| formula | system | functional | transition level above valence band (+2/+1) [eV] | transition level below conduction band (+2/+1) [eV] | transition level above valence band (+1/0) [eV] | transition level below conduction band (+1/0) [eV] | transition level above valence band (0/-2) [eV] | transition level below conduction band (0/-2) [eV] |
|---|---|---|---|---|---|---|---|---|
| cubic Y2O3 | calcium–germanium defect pair (Ca_Y–Ge_Y) | hybrid DFT (HSE06) | 0.54 | 5.12 | 0.96 | 4.70 | 3.95 | 1.71 |